Simulation summary

Calculations on ZrTi3Pd12 (P-3m1) with SevenNet-l3i5 (machine-learned potential) yield a B0 of 176 GPa.
With DFT-r2SCAN, we obtain for the (10-10) facet of Au2Cu3In (P-62m, #189) (8.5 Å film) a surface energy per unit area of 1.04 J m⁻².
With DFT-HSE06, we obtain for the (110) facet of HfMnIrRh (F-43m, #216) (4.4 Å film) (remark: doubtful) a workfunction of 4.15 eV.
With DFT-PBEsol, we obtain for the (001) facet of MgH2OCl2 (Pnma, #62) (16.9 Å film) an E_vac − E_CBM of 3.54 eV.